First-principles data

[DD-PBE0 on HSE06 geometries] bixbyite In2O3 [Ia-3], Al on In's site next to Al on In's site, charge +1, spin 1/2, on the In site with 6 O at a mean 2.18 Å and the In site with 6 O at a mean 2.19 Å, about C1 symmetry, nucleus: In with 6 O at 2.11 to 2.34 Å, 2.34 Å from the atom with the most spin: quadrupolar coupling constant CQ of ¹¹⁵In = 213 MHz, local spin population from Voronoi analysis = -0.003 electrons